Computed values

formula	space group	system	method	theoretical smallest direct gap [eV]	experiment
cubic diamond (C)	-	-	r²SCAN+D3(BJ)-ATM	5.907	smallest direct gap = 7.3 eV (diamond, 298 K)
HfO10Zr4	I4/m	-	DFT (PBE)	3.561	-
scotlandite (O3PbS)	-	(0 1 0) facet, 8.0 Å film	HSE06@PBE	3.697	-
WMo3SSe7	Cm	sheet, 2 layers	HSE06@PBE	1.936	-